Computed values

## lanthanum copper germanide LaCu$_{2}$Ge$_{2}$ (#139), Ge-site Al (AlGe), 25% Al
DFT-r2SCAN results
near-Fermi-level density of states (DOS, window half-width ≈ 0.4 eV): 0.331 states/eV per atom

## intermetallic ZnAg$_{3}$ (#65), neutral Zn on the Ag site (ZnAg) (next to 10 Ag and 2 Zn), 32-atom cell
DFT-PBE results
near-Fermi-level density of states (DOS, window half-width ≈ 0.4 eV): 0.267 states/eV per atom